In6NPAs4 (space group Pm), As-site Te (Te_As) (site 2 of 4), substituted fraction x = 1/8 | optB88-vdW (remark: doubtful: it includes the strain energy of another functional's geometry) | ΔE_sub -0.01 eV